- monoclinic hafnium oxide, La_Hf defect, charge +1, spin 1, about C1 symmetry, nucleus: Hf with 7 O at 2.02 to 2.45 Å, 2.05 Å from the atom with the most spin: r2SCAN on HSE06 geometries (remark: a lower, rearranged state exists; the isotropic part lacks core polarization) A_iso(¹⁷⁷Hf) -9.61 MHz, axial part (A∥ − A_iso)/2 of the ¹⁷⁷Hf hyperfine tensor -0.43 MHz